formula  system  functional  remark  IIR per cell (E ⊥ surface) [km/mol]
amorphous SiO2 with 4.1 OH/nm²  band of the antisymmetric C-H stretch of CH3 bonded to N (mixed with the symmetric C-H stretch of CH3 bonded to C; the lower in wavenumber of 2 such; one mode per cell) at the reacting site after the step O-H* + (O)2Hf(NEtMe)2* → (O)3Hf(NEtMe)* + HNEtMe (earlier: Hf(NEtMe)4 binds at O-H and loses NEtMe as HNEtMe, then the grafted group loses NEtMe as HNEtMe to another O-H), computational cell 1.5 nm² in area  PBEsol  not checked against measurements; one small patch, and a learned potential made the glass; the product may have lower forms  0.4